Calculated properties

RhCl(CO)2 adsorbed on Si-terminated MnP-type RhSi(011) (axes b < a < c) precovered with 7.6 Cl per nm², 1.58 nm² cell; optB88-vdW//rev-vdW-DF2 (remark: the same calculation in rev-vdW-DF2 missed its lab check on clean surfaces; the layer rearranges into a higher form than its reference, and a lower one may exist; an adsorbed state may be short-lived; it may split as it lands); change in adsorption energy relative to the clean surface (positive = weaker binding) 1.51 eV
Si$_2$Cl$_6$/CoSi(100) adsorption system (Co/Si-terminated, 20.5 Co/nm² preadsorbed), 1.17 nm² cell; optB88-vdW//rev-vdW-DF2 (remark: the same calculation in rev-vdW-DF2 missed its lab check on clean surfaces; it may split as it lands; an adsorbed state may be short-lived; it binds differently on the clean surface); change in adsorption energy relative to the clean surface (positive = weaker binding) 0.76 eV
CHOH adsorbed on Rh(111) precovered with 2.5 Me-amd per nm², 1.57 nm² cell, Me-amd: N,N'-dimethylacetamidinate; optB88-vdW//rev-vdW-DF2 (remark: the same calculation in rev-vdW-DF2 missed its lab check on clean surfaces; the clean surface's cell may differ in width); change in adsorption energy relative to the clean surface (positive = weaker binding) -0.13 eV
AlI$_3$(ads) on (Al,Co)-terminated CoAl(110) with CO(ads) already present at 6.6 nm⁻², 0.91 nm² cell; rev-vdW-DF2 (remark: this method missed its lab check on clean surfaces; an adsorbate has partly split; it may split as it lands; a ligand has nearly left the adsorbed molecule; it binds differently on the clean surface); change in adsorption energy relative to the clean surface (positive = weaker binding) 2.13 eV
H2 adsorbed on Al/Ir-terminated IrAl(110) precovered with 7.8 Cl per nm², 1.02 nm² cell; rev-vdW-DF2 (remark: this method missed its lab check on clean surfaces; it may split as it lands); change in adsorption energy relative to the clean surface (positive = weaker binding) -0.01 eV
MoOCl$_2$ adsorbed on Si-terminated Mo$_3$Si(110) with 17.7 × 10¹⁴ atoms/cm² of predeposited Si, 1.35 nm² cell; RPBE//rev-vdW-DF2 (remark: the same calculation in rev-vdW-DF2 missed its lab check on clean surfaces; an adsorbed state may be short-lived; the search may have missed a lower arrangement of the layer); change in adsorption energy relative to the clean surface (positive = weaker binding) 0.28 eV
SiHCl$_3$ adsorbate on delta-Ni$_2$Si(100) indexed with b < a < c, Ni termination, precovered with Si at 13.4 nm⁻², 1.05 nm² cell; rev-vdW-DF2 (remark: this method missed its lab check on clean surfaces; an adsorbed state may be short-lived; it may split as it lands; it binds differently on the clean surface); change in adsorption energy relative to the clean surface (positive = weaker binding) 1.09 eV
SiHCl2 adsorbed on Si-terminated tetragonal MoSi2(112) precovered with 6.5 Br per nm², 1.24 nm² cell; optB88-vdW//rev-vdW-DF2 (remark: the same calculation in rev-vdW-DF2 missed its lab check on clean surfaces; the surface itself rearranges; the layer rearranges into a higher form than its reference, and a lower one may exist; an adsorbed state may be short-lived; the layer has a lower arrangement that the search missed); change in adsorption energy relative to the clean surface (positive = weaker binding) 1.06 eV
SiHCl$_3$ adsorbate on Ni/Si-terminated NiSi(111) with a preadsorbed Me-amd density of 1.9 nm⁻², 1.54 nm² cell, Me-amd: N,N'-dimethylacetamidinate; optB88-vdW//rev-vdW-DF2 (remark: the same calculation in rev-vdW-DF2 missed its lab check on clean surfaces; the clean surface's cell may differ in width); change in adsorption energy relative to the clean surface (positive = weaker binding) -0.28 eV
SiH$_4$* on iPr-amd-precovered Si-terminated CoSi$_2$(111) (1.3 iPr-amd per nm²), 1.49 nm² cell, iPr-amd: N,N'-diisopropylacetamidinate; r2SCAN+rVV10//rev-vdW-DF2 (remark: the same calculation in rev-vdW-DF2 missed its lab check on clean surfaces; the clean surface's cell may differ in width); change in adsorption energy relative to the clean surface (positive = weaker binding) -0.03 eV
adsorbed Ir(C$_2$H$_4$)$_2$(acac) on iridium (111) carrying 6.2 CH$_3$/nm², 1.61 nm² cell, acac: acetylacetonate; optB88-vdW//rev-vdW-DF2 (remark: the same calculation in rev-vdW-DF2 missed its lab check on clean surfaces; it may split as it lands; it binds differently on the clean surface); change in adsorption energy relative to the clean surface (positive = weaker binding) 1.50 eV
Mo(N(CH$_3$)$_2$)4 on Mo(321) with 10.8 H atoms per nm² preadsorbed, 1.67 nm² cell; optB88-vdW//rev-vdW-DF2 (remark: the same calculation in rev-vdW-DF2 missed its lab check on clean surfaces; an adsorbed state may be short-lived); change in adsorption energy relative to the clean surface (positive = weaker binding) 1.46 eV
Me-amd adsorbed on Ru(10-15) precovered with 17.7 Si per nm², 1.69 nm² cell, Me-amd: N,N'-dimethylacetamidinate; r2SCAN+rVV10//rev-vdW-DF2 (remark: the same calculation in rev-vdW-DF2 missed its lab check on clean surfaces; the surface itself rearranges; the layer rearranges into a lower form than its reference; the layer is metastable; the clean surface's cell may differ in width); change in adsorption energy relative to the clean surface (positive = weaker binding) 0.45 eV
SiH$_3$ adsorbed on the F-precovered (16.9 nm⁻²), Si-terminated (112) surface of tetragonal WSi$_2$, 1.24 nm² cell; RPBE//rev-vdW-DF2 (remark: the same calculation in rev-vdW-DF2 missed its lab check on clean surfaces; the surface itself rearranges; the layer rearranges into a higher form than its reference, and a lower one may exist; an adsorbed state may be short-lived; the layer has a lower arrangement that the search missed; may include a further rebuilding of the surface); change in adsorption energy relative to the clean surface (positive = weaker binding) 1.64 eV
Ru(C6H6)(chd) adsorbed on Al-terminated RuAl(100) precovered with 22.3 Ru per nm², 1.61 nm² cell, chd: 1,3-cyclohexadiene; r2SCAN+rVV10//rev-vdW-DF2 (remark: the same calculation in rev-vdW-DF2 missed its lab check on clean surfaces; the surface itself rearranges; may include the slab's own magnetism; an adsorbate's ring lies on the surface, and has nearly left its metal; it may split as it lands; the search may have missed a lower arrangement of the layer; it binds differently on the clean surface); change in adsorption energy relative to the clean surface (positive = weaker binding) -6.26 eV
Ni(CO)$_4$(ads) on (Al,Ni)-terminated NiAl(110) with CH$_3$(ads) already present at 3.2 nm⁻², 0.94 nm² cell; rev-vdW-DF2 (remark: this method missed its lab check on clean surfaces; it may split as it lands); change in adsorption energy relative to the clean surface (positive = weaker binding) -0.12 eV